DFT results

r2SCAN meta-GGA run on Y₂Co₂IrB₆ in Cmmm finished: C11 = 434 GPa, C12 = 148 GPa, C13 = 110 GPa, C22 = 405 GPa, C23 = 116 GPa, C33 = 377 GPa